Relaxed structures from a DFT study of Na on Zn's site at the threading mixed (a+c) dislocation in ZnO (P63mc)

They can include metastable forms and reference structures, such as a clean host or a free molecule. Learned potentials proposed many of the starting structures, and made any amorphous part.

The defect in the dipole's cell (NaO336Zn335, charge -1), relaxed in r2SCAN:
672
Lattice="19.4025 -19.5811 2.2742 19.1206 19.5811 -3.3933 0 0 10.4225" pbc="T T T"
O 21.889 9.297 -1.959
O 17.094 12.112 -2.006
O 23.549 12.124 -1.987
O 15.601 14.998 -1.959
O 20.341 12.106 -1.924
Zn 28.352 7.478 -1.784
O 18.892 14.917 -1.821
O 22.133 14.926 -1.814
Zn 13.81 10.305 -1.651
Zn 26.726 10.24 -1.62
O 17.663 17.717 -1.612
O 20.879 17.712 -1.604
Zn 15.406 7.365 -1.503
Zn 15.456 13.086 -1.459
Zn 26.89 4.722 -1.4
Zn 25.15 7.474 -1.437
Zn 17.016 10.22 -1.418
Zn 23.512 10.255 -1.388
Zn 25.181 13.052 -1.402
Zn 18.688 7.421 -1.303
Zn 21.947 7.451 -1.279
Zn 20.275 10.229 -1.324
Zn 18.709 13.021 -1.296
Zn 21.957 13.039 -1.279
Zn 23.735 4.672 -1.15
Zn 17.246 15.826 -1.181
Zn 20.509 4.662 -1.099
Zn 20.513 15.825 -1.125
Zn 35.834 0.901 -0.99
O 30.822 1.766 -0.962
Zn 28.885 2.12 -1.006
Zn 32.753 1.241 -0.864
Zn 25.752 1.91 -0.93
Zn 19.272 18.62 -0.896
Zn 19.349 1.9 -0.812
Zn 22.551 1.895 -0.83
O 32.844 4.661 -0.688
Zn 30.677 -0.353 -0.638
Zn 21.323 -0.895 -0.476
Zn 24.526 -0.889 -0.506
Zn 27.701 -0.823 -0.536
O 8.467 1.943 -0.508
O 11.658 1.886 -0.522
Zn 34.589 3.777 -0.457
O 7.236 4.716 -0.279
Zn 13.008 0.55 -0.207
O 31.694 -4.386 -0.124
Zn 26.581 -3.645 -0.145
O 10.559 4.634 -0.117
O 29.813 4.741 -0.065
O 9.036 7.493 -0.073
Zn 29.888 -3.476 0.03
Zn 3.678 0.912 0.034
Zn 6.865 0.926 0.019
Zn 10.036 0.87 0.008
Zn 31.377 3.546 0.065
O 10.695 10.341 0.068
Zn 28.389 -6.384 0.169
Zn 17.026 -3.757 0.157
O 12.306 7.402 0.18
O 28.266 7.513 0.178
Zn 5.602 3.738 0.251
Zn 8.844 3.717 0.315
O 13.864 10.323 0.345
O 26.66 10.285 0.348
O 13.954 4.414 0.364
Zn 7.372 6.552 0.444
Zn 31.613 -6.297 0.479
Zn 12.128 3.574 0.525
O 15.466 7.373 0.496
O 25.106 7.484 0.53
O 15.505 13.12 0.531
O 12.336 -4.751 0.638
O 26.816 4.701 0.566
Zn 10.598 6.479 0.613
Zn 29.942 6.555 0.572
O 17.051 10.238 0.57
O 23.477 10.282 0.585
O 25.123 13.108 0.572
Zn 15.574 -6.602 0.684
O 33.83 -1.735 0.655
O 18.711 7.41 0.683
O 21.939 7.445 0.697
O 20.275 10.244 0.656
O 18.72 13.056 0.687
O 21.932 13.08 0.698
O 10.735 -7.509 0.794
O 17.239 4.555 0.787
O 23.723 4.641 0.824
Zn 12.228 9.299 0.806
Zn 28.332 9.355 0.798
O 17.27 15.884 0.809
Zn 33.333 -3.64 0.872
O 20.517 4.621 0.886
Zn 13.821 6.336 0.948
O 20.498 15.879 0.859
Zn 14.04 -3.963 1.049
O 35.847 0.977 0.99
O 25.748 1.84 1.05
O 28.895 1.942 0.974
Zn 13.791 12.221 0.97
O 32.713 1.25 1.103
Zn 28.465 3.834 1.122
Zn 26.769 6.584 1.055
Zn 15.392 9.279 1.082
Zn 25.12 9.344 1.124
O 19.253 18.685 1.084
O 7.585 -7.475 1.185
Zn 12.416 -6.619 1.217
O 9.294 -4.701 1.214
O 16.16 1.721 1.196
O 19.363 1.827 1.174
O 22.561 1.839 1.152
Zn 17.062 12.113 1.215
O 30.624 -0.521 1.285
Zn 17.069 6.478 1.264
Zn 23.576 6.532 1.318
Zn 18.65 9.302 1.258
Zn 21.905 9.323 1.276
Zn 20.332 12.104 1.307
Zn 23.563 12.126 1.251
Zn 15.559 14.962 1.254
Zn 10.813 -9.37 1.385
O 27.699 -0.947 1.426
Zn 35.488 -0.927 1.392
Zn 15.576 3.627 1.369
Zn 20.339 6.523 1.38
Zn 18.872 14.891 1.404
Zn 22.12 14.904 1.419
O 6.198 -4.642 1.475
O 11.334 -1.962 1.523
O 21.336 -0.972 1.507
O 24.544 -0.967 1.473
Zn 25.356 3.729 1.463
O 34.552 3.875 1.494
O 14.928 -1.374 1.571
O 18.119 -1.028 1.572
Zn 32.518 -0.67 1.642
Zn 18.89 3.723 1.564
Zn 22.149 3.73 1.581
Zn 17.646 17.67 1.614
Zn 20.856 17.676 1.626
Zn 9.249 -6.591 1.702
O 8.171 -1.832 1.663
O 12.966 0.578 1.748
Zn 10.944 -3.852 1.767
O 23.35 -3.758 1.799
O 26.622 -3.748 1.844
O 4.968 -1.839 1.756
Zn 27.406 0.986 1.772
Zn 30.725 1.529 1.801
Zn 34.336 1.954 1.823
O 20.126 -3.771 1.876
Zn 17.816 0.898 1.939
Zn 20.984 0.938 1.907
Zn 24.193 0.946 1.861
O 20.16 -14.882 2.038
O 23.377 -14.873 1.965
O 21.899 -6.55 2.049
O 25.147 -6.531 2.023
O 29.968 -3.623 2.035
O 10.054 0.946 1.98
O 3.701 0.955 2.015
O 6.893 0.978 1.998
O 31.309 3.613 2.049
O 21.908 -12.109 2.122
O 25.158 -12.083 2.094
O 23.572 -9.32 2.114
O 16.96 -3.894 2.119
Zn 7.822 -3.723 2.093
Zn 14.85 0.629 2.119
O 16.994 -14.829 2.224
O 20.337 -9.347 2.22
O 26.839 -9.28 2.156
O 18.68 -6.61 2.238
O 28.425 -6.447 2.157
Zn 4.626 -3.726 2.234
Zn 22.962 -1.854 2.224
Zn 26.167 -1.835 2.23
Zn 29.385 -1.69 2.187
O 5.627 3.784 2.236
Zn 19.895 -18.7 2.347
O 18.689 -12.098 2.289
Zn 19.764 -1.868 2.287
Zn 13.055 -1.472 2.348
O 8.886 3.782 2.305
Zn 16.585 -1.984 2.387
Zn 9.831 -0.981 2.352
Zn 6.59 -0.926 2.434
Zn 32.946 4.567 2.408
O 7.395 6.588 2.427
O 17.091 -9.362 2.488
O 31.677 -6.304 2.483
Zn 21.766 -4.648 2.543
Zn 24.991 -4.621 2.516
Zn 3.364 -0.939 2.48
O 12.21 3.674 2.529
O 29.845 6.488 2.541
Zn 21.784 -15.872 2.55
O 15.439 -12.133 2.613
O 15.479 -6.565 2.65
Zn 28.301 -4.51 2.639
O 10.64 6.512 2.602
Zn 18.593 -15.888 2.664
Zn 23.545 -13.047 2.687
Zn 25.209 -10.218 2.746
Zn 23.539 -7.436 2.693
Zn 26.789 -7.38 2.73
Zn 18.624 -4.711 2.719
Zn 11.736 1.739 2.696
Zn 2.106 1.859 2.739
Zn 5.3 1.886 2.712
Zn 8.501 1.875 2.724
Zn 20.325 -13.071 2.78
Zn 21.983 -10.261 2.785
Zn 28.443 -10.208 2.848
Zn 20.345 -7.476 2.807
O 12.271 9.296 2.802
O 28.253 9.297 2.765
O 13.905 -9.332 2.894
Zn 30.03 -7.328 2.928
O 13.841 -3.682 2.899
O 33.412 -3.566 2.882
Zn 7.249 4.685 2.945
Zn 17.135 -13.045 3.015
Zn 18.772 -10.264 2.968
O 13.875 6.331 2.952
O 26.679 6.506 3.024
O 13.846 12.209 2.972
O 12.288 -12.08 3.056
Zn 17.15 -7.501 3.092
Zn 31.586 -4.367 3.062
O 28.322 3.684 3.084
Zn 10.539 4.589 3.094
Zn 9.011 7.488 3.145
O 15.432 9.256 3.078
O 25.072 9.308 3.093
O 12.327 -6.524 3.185
Zn 15.499 -4.68 3.201
Zn 30.054 4.623 3.169
O 18.665 9.282 3.242
O 17.092 12.114 3.207
O 23.55 12.122 3.224
Zn 15.564 -10.304 3.301
O 17.1 6.436 3.254
O 23.525 6.475 3.293
O 21.889 9.297 3.252
Zn 10.653 10.351 3.283
O 20.341 12.106 3.287
O 15.593 15 3.258
Zn 13.922 -13.107 3.423
O 10.726 -9.299 3.352
O 35.477 -0.857 3.373
O 15.638 3.547 3.376
O 25.267 3.637 3.437
O 20.329 6.478 3.36
Zn 12.24 7.391 3.388
Zn 28.362 7.443 3.401
O 18.891 14.917 3.392
O 22.134 14.925 3.398
Zn 13.995 -7.499 3.549
Zn 13.839 4.411 3.544
O 32.421 -0.636 3.586
O 18.891 3.655 3.554
O 22.104 3.657 3.562
Zn 26.734 10.228 3.589
Zn 13.81 10.307 3.559
O 17.679 17.72 3.599
O 20.886 17.71 3.608
Zn 12.395 -10.263 3.742
O 9.162 -6.513 3.67
O 10.803 -3.713 3.732
O 27.3 0.864 3.739
Zn 15.406 7.365 3.708
O 24.11 0.855 3.839
O 30.644 1.377 3.782
O 34.283 2.078 3.777
Zn 26.878 4.724 3.825
Zn 25.155 7.471 3.775
Zn 17.015 10.221 3.794
Zn 23.514 10.253 3.823
Zn 25.185 13.047 3.808
Zn 15.453 13.088 3.754
Zn 12.504 -4.696 3.886
Zn 33.842 -1.854 3.916
O 17.77 0.825 3.916
O 20.929 0.858 3.885
Zn 18.687 7.422 3.908
Zn 21.947 7.451 3.932
Zn 20.275 10.229 3.887
Zn 18.708 13.022 3.916
Zn 21.958 13.038 3.932
Zn 10.835 -7.476 4.04
Zn 17.203 4.608 3.996
Zn 17.242 15.832 4.024
O 7.736 -3.642 4.066
O 14.769 0.575 4.079
Zn 28.851 2.061 4.126
Zn 20.505 4.663 4.113
Zn 23.73 4.67 4.06
Zn 20.512 15.825 4.086
O 4.576 -3.663 4.212
O 22.906 -1.928 4.201
O 26.11 -1.921 4.204
O 29.282 -1.851 4.153
Zn 35.787 0.902 4.241
O 19.909 -18.646 4.327
O 19.708 -1.942 4.265
O 12.966 -1.331 4.312
O 9.742 -0.887 4.34
Zn 32.598 1.248 4.269
Zn 25.734 1.902 4.301
Zn 19.283 18.623 4.318
Zn 7.632 -7.471 4.43
O 16.584 -2.11 4.364
O 6.523 -0.85 4.416
Zn 16.145 1.854 4.406
Zn 19.344 1.901 4.399
Zn 22.539 1.897 4.382
O 32.859 4.732 4.408
O 21.797 -15.826 4.53
Zn 9.329 -4.734 4.461
O 21.708 -4.693 4.517
O 24.961 -4.665 4.498
O 3.322 -0.875 4.461
Zn 30.641 -0.497 4.492
O 18.59 -15.826 4.64
O 28.31 -4.565 4.638
O 23.55 -13.012 4.665
O 25.215 -10.204 4.727
O 23.518 -7.446 4.67
O 26.802 -7.393 4.718
O 18.532 -4.767 4.686
Zn 6.197 -4.665 4.715
Zn 21.32 -0.895 4.735
Zn 24.516 -0.887 4.703
Zn 27.687 -0.825 4.708
O 2.06 1.915 4.715
O 5.26 1.942 4.69
O 8.466 1.943 4.703
O 11.658 1.886 4.689
Zn 34.562 3.775 4.712
O 20.314 -13.031 4.754
O 21.963 -10.243 4.759
O 28.474 -10.197 4.837
O 20.291 -7.487 4.776
Zn 11.253 -2.087 4.763
Zn 14.894 -1.302 4.804
Zn 18.104 -0.918 4.794
O 18.73 -10.249 4.936
O 30.085 -7.34 4.93
Zn 8.134 -1.886 4.893
O 7.235 4.714 4.932
O 17.105 -12.998 4.979
Zn 23.335 -3.685 5.024
Zn 4.941 -1.876 4.986
Zn 13.008 0.55 5.006
Zn 18.335 -17.73 5.091
O 17.069 -7.528 5.059
O 31.689 -4.376 5.093
Zn 20.133 -3.688 5.107
Zn 26.587 -3.66 5.055
O 10.559 4.633 5.095
O 29.834 4.762 5.137
O 9.036 7.49 5.138
Zn 23.411 -14.906 5.198
O 15.347 -4.792 5.155
Zn 3.673 0.913 5.245
Zn 6.863 0.926 5.23
Zn 10.035 0.87 5.219
Zn 20.214 -14.925 5.277
Zn 25.165 -12.085 5.323
O 15.501 -10.297 5.269
Zn 23.584 -9.293 5.348
Zn 21.913 -6.494 5.284
Zn 25.137 -6.476 5.255
Zn 29.881 -3.46 5.276
O 10.695 10.335 5.28
O 13.871 -13.078 5.389
Zn 21.944 -12.115 5.36
Zn 26.823 -9.256 5.381
Zn 28.39 -6.395 5.379
Zn 17.025 -3.759 5.368
O 12.306 7.4 5.391
O 28.241 7.53 5.366
Zn 17.08 -14.89 5.486
Zn 18.758 -12.117 5.531
Zn 20.378 -9.323 5.461
O 13.891 -7.54 5.515
Zn 18.725 -6.554 5.479
Zn 5.601 3.737 5.462
Zn 8.844 3.716 5.526
Zn 31.543 3.982 5.552
O 13.953 4.414 5.575
O 13.865 10.321 5.556
O 26.654 10.292 5.557
O 12.308 -10.295 5.709
Zn 17.167 -9.372 5.726
Zn 31.613 -6.293 5.685
Zn 12.128 3.573 5.736
Zn 7.372 6.55 5.655
O 15.466 7.372 5.707
O 25.1 7.49 5.743
O 15.5 13.129 5.745
Zn 15.543 -12.176 5.84
O 12.333 -4.758 5.849
O 26.813 4.723 5.788
Zn 10.598 6.478 5.824
Zn 29.913 6.599 5.762
O 17.049 10.241 5.782
O 23.474 10.285 5.796
O 25.12 13.111 5.782
Zn 15.573 -6.609 5.896
O 33.887 -1.745 5.906
O 18.709 7.411 5.895
O 21.936 7.446 5.908
O 20.273 10.246 5.867
O 18.718 13.058 5.899
O 21.93 13.081 5.91
O 10.735 -7.518 6.006
O 28.792 1.965 6.046
O 17.238 4.555 5.998
O 23.718 4.643 6.034
Zn 12.229 9.297 6.017
Zn 28.326 9.364 6.007
O 17.265 15.887 6.016
Zn 13.993 -9.392 6.135
Zn 33.321 -3.625 6.094
O 20.515 4.622 6.098
O 20.494 15.88 6.07
O 35.869 0.988 6.215
O 32.765 1.27 6.192
Zn 13.821 6.336 6.16
Zn 13.793 12.218 6.183
Zn 12.403 -12.156 6.312
Zn 14.038 -3.974 6.258
O 25.72 1.841 6.28
Zn 28.462 3.816 6.295
Zn 26.766 6.6 6.277
Zn 15.393 9.278 6.293
Zn 25.117 9.35 6.334
O 19.241 18.685 6.299
O 7.588 -7.484 6.396
Zn 12.415 -6.625 6.428
O 9.295 -4.705 6.425
O 30.686 -0.78 6.383
O 16.158 1.722 6.407
O 19.357 1.828 6.385
O 22.548 1.839 6.364
Zn 17.058 12.117 6.425
Zn 17.068 6.478 6.476
Zn 23.573 6.534 6.528
Zn 18.649 9.304 6.469
Zn 21.903 9.324 6.487
Zn 20.33 12.106 6.518
Zn 23.561 12.129 6.462
Zn 15.55 14.977 6.46
Zn 10.813 -9.38 6.595
Zn 35.518 -0.912 6.62
Zn 15.575 3.628 6.581
Zn 20.337 6.524 6.591
Zn 18.867 14.894 6.613
Zn 22.117 14.906 6.63
O 6.199 -4.646 6.686
O 11.335 -1.965 6.734
O 21.334 -0.971 6.719
O 24.536 -0.969 6.683
O 27.715 -0.937 6.678
Zn 25.355 3.734 6.67
O 34.53 3.913 6.676
O 14.929 -1.37 6.782
O 18.118 -1.027 6.783
Zn 32.53 -0.597 6.77
Zn 18.888 3.724 6.776
Zn 22.147 3.731 6.794
Zn 17.629 17.667 6.825
Zn 20.85 17.676 6.836
Zn 9.25 -6.596 6.912
O 8.173 -1.834 6.875
Zn 10.944 -3.854 6.978
O 23.345 -3.759 7.009
O 26.611 -3.754 7.047
O 4.972 -1.841 6.967
O 12.964 0.577 6.96
Zn 27.42 1.013 6.975
Zn 34.321 1.98 6.989
O 18.276 -17.666 7.063
O 20.125 -3.77 7.087
Zn 20.975 0.937 7.119
Zn 24.174 0.94 7.073
Na 30.727 1.556 7.102
O 20.155 -14.887 7.249
O 23.375 -14.876 7.176
O 25.144 -6.535 7.236
O 10.054 0.945 7.191
Zn 17.811 0.899 7.151
O 3.707 0.954 7.225
O 6.895 0.977 7.209
O 21.908 -12.112 7.333
O 25.157 -12.087 7.305
O 23.571 -9.322 7.325
O 21.898 -6.551 7.259
O 16.959 -3.892 7.33
Zn 7.823 -3.726 7.304
O 29.943 -3.671 7.285
Zn 14.848 0.63 7.331
O 16.992 -14.831 7.448
O 20.338 -9.346 7.431
O 26.836 -9.289 7.367
O 18.682 -6.606 7.448
O 28.417 -6.47 7.369
Zn 4.627 -3.728 7.445
Zn 22.958 -1.858 7.435
Zn 26.163 -1.84 7.419
Zn 29.416 -1.712 7.428
O 5.628 3.784 7.447
O 31.369 3.787 7.394
O 18.694 -12.097 7.499
Zn 19.762 -1.868 7.498
O 8.887 3.782 7.516
Zn 19.877 -18.696 7.555
Zn 16.584 -1.983 7.598
Zn 13.057 -1.477 7.559
Zn 9.833 -0.982 7.563
Zn 6.592 -0.927 7.646
O 7.396 6.589 7.639
O 17.1 -9.352 7.696
O 31.679 -6.317 7.69
Zn 24.983 -4.624 7.726
Zn 3.369 -0.939 7.692
O 12.21 3.674 7.74
O 29.822 6.56 7.729
Zn 21.781 -15.873 7.761
O 15.465 -12.107 7.812
Zn 21.762 -4.65 7.753
Zn 28.269 -4.54 7.843
Zn 33.052 4.637 7.775
O 10.64 6.512 7.813
Zn 18.588 -15.897 7.875
Zn 23.544 -13.049 7.898
Zn 23.536 -7.439 7.904
Zn 26.779 -7.393 7.944
O 15.479 -6.561 7.861
Zn 18.624 -4.709 7.93
Zn 11.735 1.739 7.908
Zn 2.114 1.861 7.949
Zn 5.303 1.887 7.923
Zn 8.502 1.875 7.935
Zn 20.326 -13.075 7.99
Zn 21.982 -10.264 7.996
Zn 25.206 -10.224 7.958
Zn 20.344 -7.477 8.018
O 12.27 9.297 8.014
O 28.247 9.318 7.975
Zn 28.442 -10.211 8.059
O 13.908 -9.327 8.102
Zn 30.03 -7.334 8.139
O 13.839 -3.68 8.105
O 33.389 -3.551 8.107
Zn 17.143 -13.044 8.227
Zn 18.774 -10.263 8.179
Zn 7.25 4.686 8.157
O 13.874 6.331 8.163
O 26.686 6.514 8.247
O 13.846 12.208 8.185
O 12.298 -12.07 8.278
Zn 17.153 -7.493 8.303
Zn 31.574 -4.385 8.268
O 28.335 3.671 8.283
Zn 10.54 4.59 8.305
O 15.433 9.256 8.29
O 25.071 9.311 8.305
O 12.325 -6.522 8.396
Zn 15.498 -4.675 8.413
Zn 29.999 4.724 8.392
Zn 9.011 7.49 8.357
Zn 15.574 -10.284 8.512
O 17.101 6.435 8.466
O 23.525 6.475 8.504
O 18.666 9.281 8.453
Zn 10.652 10.354 8.493
Zn 13.963 -13.056 8.625
O 10.724 -9.295 8.562
O 35.452 -0.856 8.602
O 15.639 3.547 8.588
O 25.273 3.644 8.645
O 20.329 6.477 8.572
Zn 12.24 7.392 8.599
Zn 13.995 -7.494 8.76
O 32.367 -0.519 8.766
O 18.894 3.655 8.766
O 22.11 3.656 8.775
Zn 13.84 4.411 8.756
O 9.161 -6.511 8.881
O 10.803 -3.712 8.943
Zn 12.397 -10.248 8.955
O 27.387 0.918 8.973
O 34.349 2.099 8.968
Zn 12.505 -4.694 9.098
Zn 33.766 -1.813 9.079
O 17.774 0.827 9.128
O 20.938 0.86 9.099
O 24.132 0.857 9.054
Zn 17.205 4.608 9.208
Zn 10.833 -7.472 9.252
O 7.734 -3.641 9.277
O 14.77 0.576 9.291
O 4.574 -3.662 9.423
O 22.914 -1.924 9.414
O 26.129 -1.909 9.399
O 29.385 -1.758 9.407
O 19.92 -18.645 9.535
O 19.711 -1.941 9.476
O 12.967 -1.331 9.523
Zn 7.63 -7.467 9.641
O 16.585 -2.108 9.575
O 9.741 -0.887 9.551
O 6.521 -0.85 9.628
Zn 16.147 1.854 9.618
O 21.799 -15.823 9.741
Zn 9.328 -4.732 9.673
O 21.708 -4.691 9.728
O 24.964 -4.656 9.71
O 3.318 -0.875 9.673
O 28.305 -4.545 9.846
O 18.595 -15.82 9.851
O 23.552 -13.01 9.877
O 25.216 -10.201 9.94
O 23.52 -7.442 9.881
O 26.804 -7.386 9.932
O 18.532 -4.765 9.897
Zn 6.195 -4.664 9.926
O 2.068 1.916 9.926
O 5.262 1.943 9.901
O 20.316 -13.028 9.965
O 21.965 -10.241 9.97
O 28.473 -10.195 10.049
O 20.292 -7.485 9.987
Zn 11.254 -2.086 9.974
Zn 14.896 -1.3 10.015
Zn 18.106 -0.917 10.006
O 18.732 -10.246 10.147
O 30.081 -7.335 10.141
Zn 8.133 -1.885 10.104
O 17.107 -12.989 10.192
Zn 23.334 -3.684 10.238
Zn 4.939 -1.876 10.197
Zn 18.353 -17.723 10.302
O 17.07 -7.522 10.271
Zn 20.133 -3.687 10.32
Zn 23.413 -14.904 10.41
O 15.345 -4.785 10.366
Zn 20.218 -14.921 10.489
Zn 25.166 -12.083 10.535
O 15.506 -10.281 10.479
Zn 21.913 -6.493 10.496
Zn 25.137 -6.47 10.466
O 13.889 -13.047 10.595
Zn 21.947 -12.113 10.571
Zn 23.585 -9.29 10.56
Zn 26.824 -9.251 10.594
Zn 17.076 -14.889 10.68
Zn 18.762 -12.114 10.743
Zn 20.38 -9.321 10.673
O 13.892 -7.532 10.725
Zn 18.727 -6.55 10.692
O 12.311 -10.275 10.92
Zn 17.174 -9.363 10.941
Zn 15.56 -12.152 11.065
Zn 13.997 -9.38 11.35
Zn 12.406 -12.138 11.513
O 18.306 -17.659 12.274
